- Ga1 In1 O4 Zn1 (P2/m), Co interstitial migration, with its cations ordered, path: the lowest for long-range travel along one line, charge +2: HSE06 (remark: not checked against measurements) migration barrier E_m 0.29 eV
- N1 Nb2 (P-31m), vacancy-assisted Ni migration, Nb-site substitutional–vacancy pair, vacancy also on the Nb site: r2SCAN (remark: not checked against measurements; activation energies built on it missed their lab check) migration barrier within the (001) plane 2.95 eV, upper limit on the migration energy for diffusion in all three dimensions 3.07 eV, peak energy of the highest impurity–vacancy exchange step, measured from the most strongly bound impurity–vacancy pair 1.58 eV